First-principles data

hydroxylated β-Ga2O3(010), with 5.8 terminal OH and 5.8 bridging OH per nm², Ga atom (in CH3Ga; bonded to C, and to 4 O of the surface) of the adsorbed product of the step O-H* + O-GaMe2* → (O)2GaMe* + CH4 (earlier: GaMe3 binds at O-H and loses Me as CH4), coverage 0.73 per nm²
functional: PBEsol ΔSCF on r²SCAN+rVV10 geometries
remark: its lab check passed, but had no case like this; the product may have lower forms
Ga 2p3/2 core-level shift with respect to the substrate line: -0.29 eV

the reaction Nb(CH3)3Cl2* → Nb(CH3)2Cl2* + CH3* on Si-terminated NbSi2(10-12) precovered with 5.2 I per nm², 1.53 nm² cell
functional: rev-vdW-DF2
remark: this method missed its lab check on clean surfaces' barriers; the layer rearranges into a higher form than its reference, and a lower one may exist; it binds differently on the clean surface
transition-state destabilisation relative to the clean surface, both energies referenced to the gas (positive = less stable): 3.15 eV

hydroxylated m-HfO2(-111) with 2.3 terminal and 2.3 bridging OH per nm², reaction O-TiCl3* + H2O → O-TiCl2(OH)* + HCl (co-reactant's ligand exchange; following O-H* + TiCl4 → O-TiCl3* + HCl; the grafted Ti is bonded to two O of the surface), 1.31 nm² cell
functional: RPBE//r²SCAN+rVV10
remark: not checked against measurements
adsorption energy prior to reaction (negative values indicate binding): -0.79 eV
reaction energy with reactants and products at infinite separation: 0.25 eV
reaction energy at the best site found, after byproduct desorption and relative to the separated reactants: -0.24 eV

step HCOOH* → HCOO* + H* on hfac-precovered Ir(111) (1.9 hfac/nm²), 1.61 nm² cell, hfac: hexafluoroacetylacetonate
functional: optB88-vdW//rev-vdW-DF2
remark: the same calculation in rev-vdW-DF2 missed its lab check on clean surfaces' barriers
barrier height from the adsorbed reactant to the transition state: 0.47 eV
ETS − E(separately adsorbed products): 1.05 eV

zinc-blende GaAs (F-43m), As on Ga's site next to B on Ga's site, charge +1, spin 1/2, about Cs symmetry, nucleus: Ga with 4 As at 2.45 to 2.49 Å, 5.72 Å from the atom with the most spin
functional: HSE06
remark: the isotropic part lacks core polarization
⁶⁹Ga isotropic hyperfine coupling: 109 MHz
b(⁶⁹Ga) (axial hf term, A∥ = a + 2b): 5.07 MHz

the gas-phase reaction Y(C5Me5)3 → Y(C5Me5)2 + C5Me5
functional: a collision-limit estimate on PBE0-D3(BJ)
remark: not checked against measurements
upper limit of log10 k∞ (k∞ in s⁻¹) at 200 °C: 1.6

clean AlN (10-10), reaction In(CH3)3(g) → In(CH3)2* + CH3* (dissociative adsorption; In(CH3)2 goes to the N atom and CH3 to the Al atom) at two top atoms that face each other across a trough (bare Al and bare N), 1.23 nm² cell
functional: ωB97M-V//r²SCAN+rVV10
remark: not checked against measurements
adsorption energy prior to reaction, negative for binding: -2.37 eV
reaction energy relative to the separated reactants: -2.60 eV

rutile SnO2 (P42/mnm), Mn on Sn's site, charge -1, spin 2, about C2h symmetry, nucleus: O with 2 Sn at 2.04 Å and 1 Mn at 2.05 Å, 2.05 Å from the atom with the most spin, mean of 2 alike
functional: r²SCAN on HSE06 geometries
CQ(¹⁷O): 6.28 MHz
atomic spin population (Voronoi partitioning): 0.026 electrons